First-principles data

formula & symmetry & case & theory & remark & result & lab value \\
\hline
tetragonal CoIn$_2$ & P4/mmm, tetragonal & - & PET-OMat-S (machine-learned potential) & without LO-TO splitting & maximum zone-center phonon frequency (no LO-TO splitting) 218 cm⁻¹ & - \\
monoclinic ordered Hg$_{0.75}$Zn$_{0.25}$Se$_{0.5}$S$_{0.25}$Te$_{0.25}$ & Cm, monoclinic & - & PBEsol & - & volume per atom 27.5 Å³/atom & - \\
monoclinic Lu$_4$O$_4$H$_3$F & Pm, monoclinic & - & HSE06 & - & volume per atom 12.0 Å³/atom & - \\
tetragonal lithium metaborate & I$\bar{4}$2d, tetragonal & - & SOGGA & - & heat of formation -2.45 eV per atom & LiBO2 (P21/c): formation enthalpy = -2.674 eV/atom (298 K) \\
monoclinic PdTeSe$_4$ & P2/m, monoclinic & - & HSE06 & - & heat of formation -0.10 eV per atom & - \\
orthorhombic TiPS & Immm, orthorhombic & - & r2SCAN & without LO-TO splitting & maximum zone-center phonon frequency (no LO-TO splitting) 429 cm⁻¹ & - \\
Cs2MgCdBr6 & Fm-3m & - & HSE06 & - & theoretical lowest direct band-gap energy E$_{dir}$ 2.717 eV & - \\
FrOsF6 & R-3m & +1% biaxial strain in the (10-10) plane & PBEsol & - & volume per atom 20.0 Å³/atom & - \\
rhombohedral Ba$_2$BiSbO$_6$ & R$\bar{3}$, rhombohedral & biaxially strained by -2% in the (0001) plane & PBEsol+D3(BJ) & - & theoretical E$_{gap}$ 1.68 eV & - \\
monoclinic ordered NbAs$_{0.75}$P$_{0.25}$ & C2, monoclinic & - & r2SCAN & - & mass per unit volume 7.593 g/cm^3; mean nearest-neighbor separation 2.585 angstrom; unit-cell edge length a 4.848 angstrom; b-axis lattice constant 11.68 angstrom; cell parameter along the c axis 4.847 angstrom; cell angle beta (conventional cell) 90.29 deg & - \\
LaNi2As2 & P-3m1 & - & PET-OMat-S (machine-learned potential) & - & volume per atom 19.2 Å³/atom & - \\
monoclinic NaSbOCl$_4$ & C2/m, monoclinic & - & HSE06+D3(BJ) & doubtful & hole conductivity effective mass (directional harmonic mean) 1.699 m_e & - \\
In2AlNSb2 & P3m1 & at 6 GPa & r2SCAN & - & theoretical E$_{gap}$ 0.00 eV & - \\
cubic PtNiAl$_2$ & Fm$\bar{3}$m, cubic & - & PBEsol & - & bulk modulus B 187 GPa & - \\
rhombohedral In$_7$N$_2$P$_4$As & R3m, rhombohedral & - & AM05 & - & theoretical E$_{gap}$ 0.00 eV & - \\
Co2HfSi2 & I4/mmm & +3% biaxial strain in the (100) plane & BLYP & - & mean density of states in a window of roughly ±0.2 eV centred on E$_F$ 0.572 states/eV per atom; strain energy 21.59 meV/atom; mean in-plane stress (negative in compression) 7.968 GPa & - \\